First-principles data

crystal, symmetry, case, functional, remark, result
adsorbed cyclo-C(CHCH2)CHCHCHCH on the (0001) surface of cobalt, -, -, rev-vdW-DF2, -, nearest surface Co distance from adsorbate C 1.99 Å; longest C-C bond length in the adsorbate 1.47 Å
gaseous ZnEt(OSiMe3), -, name: ethyl(trimethylsiloxo)zinc, binary-encounter-Bethe (BEB) theory on Hartree-Fock orbitals with an ωB97M-V threshold, not checked against measurements, "k_iz (Maxwellian, T_e = 2 eV) 3.7e-16 m³/s; k_iz (Maxwellian, T_e = 3 eV) 3.3e-15 m³/s; k_iz (Maxwellian, T_e = 5 eV) 2.4e-14 m³/s; k_iz (Maxwellian, T_e = 10 eV) 1.4e-13 m³/s"
wet-etch step in which HF and H3O⁺ in water jointly break the Si-O bond of the SiO2 cluster model Si(OSiH3)(OH)2-OH, -, "associative reaction path, 1 M etchant as a preformed complex, 3 added explicit waters", PBE0-D3(BJ)/SMD//B3LYP-D4, this method missed its lab check; the change with temperature is unreliable, "log10 k (Eyring, per bond, k in s⁻¹, 80 °C, 1 M preassociated etchant) 1.1"
SiO2 on Si(001) under 1.5% biaxial tension, -, Si atom (bonded to 1 H at 1.60 Å and 3 Si at 2.33 to 2.35 Å; bonded to the added H; 7.3 Å into the Si from the interface) at interstitial H (charge +1; 8.2 Å into the Si from the interface) in a stack, HSE06 ΔSCF, atoms' shifts narrowly missed their lab check; one small model of the interface; the frozen core made Si's shifts 12% too large in test molecules, ΔE_B(Si 2p) referenced to the mean E_B inside the Si without the defect 1.06 eV
ZrO2 (zirconium oxide), P42/nmc, vanadium-on-Zr substitution, DD-RSH-CAM, less sure for a partly filled d or f shell; a charge may not be stable; this method missed its lab check, (+1/0) charge transition level above the VBM 2.80 eV; donor ionization energy (+1/0) 3.87 eV; acceptor ionization energy (0/−1) 2.99 eV; (0/−1) charge transition level below the CBM 3.67 eV
"titanium-doped HfO2, monoclinic P21/c polymorph, 12.5% cation-site doping", -, "lattice-matched to the polar phase's (001) plane under 0% biaxial strain, own minimum-energy orientation, cation disorder from a single Hf28Ti4O64 SQS", LDA, not checked against measurements, pseudocubic short-axis length 4.937 Å; intermediate edge length of the pseudocubic cell 5.156 Å; largest of the three pseudocubic cell lengths 5.174 Å
ferroelectric orthorhombic hafnium dioxide, -, "Gd(Hf) center, μ_i = μ_i(pure element) for every species", rev-vdW-DF2 with HSE06 band edges, the guest's 4f shell is frozen; not checked against measurements, E_form (E_F at midgap) 0.90 eV; most stable charge state with the Fermi level at midgap -1 e
Ca-Zr co-doped wurtzite Al0.75Sc0.25N with 8.33% Ca and 8.33% Zr on the cation sites, -, "stress-free, Al28Sc12Zr4Ca4N48 SQS supercell, one configuration", r²SCAN, the same calculation in r2SCAN+rVV10 missed its lab check, kt2 (electromechanical coupling) 20.6 %
surface reaction Ir(CH2CHCH2)(CO)3(ads) + O(ads) → Ir(CH2CCH2)(CO)3(ads) + OH(ads) on Ir(111), -, -, harmonic transition-state theory on r²SCAN+rVV10//rev-vdW-DF2, "the same calculation in rev-vdW-DF2 missed its lab check on barriers; a bond is so stretched that an adsorbate may be little more than its pieces; a ligand is bound by another atom than usual; the barrier may be far too high, as the path may not begin at the reactant's lowest pose", log10 of the forward reaction rate per site in s⁻¹ at unit coverages and 200 °C -2.2; log10 of the forward reaction rate per site in s⁻¹ at unit coverages and 300 °C 0.5; log10 of the forward reaction rate per site in s⁻¹ at unit coverages and 400 °C 2.4
θ-aluminium oxide, C2/m, "Na interstitial migration, path: the lowest for long-range travel along one line, charge +1", r²SCAN, a rival form or path lies close; not checked against measurements, "lowest eigenvalue of the saddle-point elastic dipole tensor relative to the orientation-averaged ground state (positive for lattice expansion) -1.2 eV; middle principal value of the elastic dipole difference between the transition state and the orientational average of the ground state, positive for expansion 2.8 eV; highest principal value of the activation elastic dipole tensor (saddle point minus orientation-averaged ground state, positive for expansion) 3.7 eV"
isolated neutral Al–Tl atom pair, -, "spin-polarized (unrestricted), lowest state found", scalar-relativistic r²SCAN, -, number of unpaired electrons (n_α − n_β) at r = 0.25 Å 0.00; number of unpaired electrons (n_α − n_β) at r = 0.3 Å 0.00; number of unpaired electrons (n_α − n_β) at r = 0.35 Å 0.00; number of unpaired electrons (n_α − n_β) at r = 0.4 Å 0.00; number of unpaired electrons (n_α − n_β) at r = 0.45 Å 0.00; number of unpaired electrons (n_α − n_β) at r = 0.5 Å 0.00
cubic gallium monoarsenide, -, "Cu(i) center, charge +1, atom: Ga with 4 As at 2.44 to 2.50 Å and 1 Cu at 2.87 Å, 2.9 Å from the defect", PBEsol ΔSCF on r²SCAN geometries, "such values missed their lab check, which had only other elements; one k-point can split like atoms by about 0.3 eV", Ga 2p core-level binding energy shift from the defect-free crystal 0.26 eV
a-Ga-Zn-O (cation ratio Ga:Zn = 1:1), -, "O atom (bonded to 2 Ga and 1 Zn at 1.85 to 1.94 Å), defect-free quenched configuration #1", LAK on r²SCAN geometries, such values missed their lab check; a learned potential made the glass, nuclear quadrupole coupling constant C_Q of ¹⁷O 4.38 MHz
"amorphous multicomponent oxide with In, Ga and Zn cations in a mole ratio of 2:2:1", -, "O atom (bonded to 3 In and 1 Zn; 2.64 Å from the defect) at interstitial H (charge -1; as H on metal; nearest metals In at 1.8 Å, In at 2.0 Å, Ga at 2.8 Å, In at 3.1 Å and Zn at 3.2 Å)", r²SCAN, such values missed their lab check; a learned potential made the glass; usually not the lowest form at this charge, nuclear quadrupole coupling constant C_Q of ¹⁷O 2.43 MHz; electric field gradient asymmetry parameter 0.88
"amorphous multicomponent oxide with In, Ga and Zn cations in a mole ratio of 2:1:2", -, "O atom (bonded to 1 In and 2 Zn; to 1 In and 3 Zn without the defect; 3.87 Å from the defect) at interstitial H (charge +1; as a hydroxyl; nearest metals Ga at 2.3 Å, Zn at 2.5 Å, In at 2.5 Å, Ga at 2.6 Å and Zn at 2.9 Å)", r²SCAN, "such values missed their lab check; a learned potential made the glass; the sign means little, as η is near 1", nuclear quadrupole coupling constant C_Q of ¹⁷O 4.62 MHz; electric field gradient asymmetry parameter 0.99
ZnSe, F-43m, "90° Shockley partial, Burgers vector 1/6⟨112⟩, line along ⟨110⟩, glide plane (111), core structure: glide set, unreconstructed, dipole array with cores 19 Å apart", r²SCAN, not checked against measurements, "E_c at r_0 = b, Se/Zn core average 0.267 eV/Å; total energy per unit length of dislocation line, E_core + E_el + E_SF, Se/Zn core average 0.513 eV/Å; pre-logarithmic factor of the dislocation elastic energy 0.116 eV/Å; excess volume per unit length, mean of the Se and Zn cores 1.6 Å³/Å"
single Al atom adsorbed on clean NiAl(110), -, -, RPBE, the same calculation in r2SCAN+rVV10 missed its lab check on barriers, minimum activation energy for surface diffusion by hopping 0.241 eV; second-lowest directional hopping barrier for surface diffusion 0.515 eV
isolated neutral Na–Pd atom pair, -, lowest-lying electronic state obtained, scalar-relativistic r²SCAN, -, energy spacing of the two most stable electronic configurations identified at an interatomic distance of 1.1 Å 0.32 eV; energy spacing of the two most stable electronic configurations identified at an interatomic distance of 2 Å 0.88 eV; energy spacing of the two most stable electronic configurations identified at an interatomic distance of 2.2 Å 0.71 eV
adlayer of tmeda on Ni/Si-terminated NiSi(010) (axes b < a < c), -, "1.16 nm² cell, tmeda: tetramethylethylenediamine", optB88-vdW//rev-vdW-DF2, not checked against measurements; a wider cell binds a lone adsorbate more strongly, "mean energy of adsorption per adsorbed species at 0.9 nm⁻² (more negative = stronger binding, zero = unbound) -1.57 eV"
"InN(0001) 2×2 (N adatoms, H-covered)", -, "reaction Mg(C5H5)2(g) + H* → MgC5H5* + C5H6(g) (exchange with a surface group; the molecule's C atom bonds to the surface group's H atom, and the rest of the molecule stays on the surface) at a surface N adatom, in-plane supercell area 1.30 nm²", RPBE//r²SCAN+rVV10, not checked against measurements, "ΔE_ads before reaction (negative if bound) 0.38 eV; energy of the separated products relative to the separated reactants 0.73 eV; reaction energy from separated reactants to adsorbed products, before desorption 1.23 eV; E_des of the gaseous product -0.51 eV"
the gas-phase dissociative electron attachment e⁻ + ZnMe(dmp) → Zn(dmp)⁻ (rearranged) + CH3, -, dmp: 3-dimethylaminopropyl, PBE0-D3(BJ)//ωB97X-D3(BJ), not checked against measurements, 0 K thermochemical threshold energy 2.60 eV
monolayer MoS2 + 2.9 H/nm² adsorbed, -, "reaction 1/2 H2(g) → H(surface), 1.40 nm² slab cell", r²SCAN+rVV10, not checked against measurements, "coverage-averaged reaction energy, 0 → this coverage 1.50 eV; ΔE_r averaged over the coverage interval starting at 1.4 nm⁻² and ending at this coverage 1.51 eV"
InGaZnO4, P2/m, "N on O's site next to a vacancy of Zn, Ga and Zn ordered in rows, charge -2, spin 1/2, on the O site with 2 Ga and 2 Zn at a mean 2.03 Å, about Cs symmetry, nucleus: In with 6 O at 2.14 to 2.23 Å, 3.1 Å from the atom with the most spin", DD-PBE0 on HSE06 geometries, -, ¹¹⁵In nuclear quadrupole coupling constant 154 MHz; atomic spin population (Voronoi partitioning) 0.000 electrons
first transition state in the aqueous oxidation of the Si-H bond of Si(OH)3-H by H2O2, -, "3 further explicit waters, etchant at 1 mol/L, multistep oxidation; at this point: Si-O forms and H transfer", ωB97M-V/SMD//B3LYP-D4, -, "Si-H Wiberg bond order (bond to the leaving group) 0.79; IAO partial charge of the central Si 1.64 e; charge of the departing H atom in the intrinsic atomic orbital basis -0.26 e; WBI(Si–O, forming) 0.38"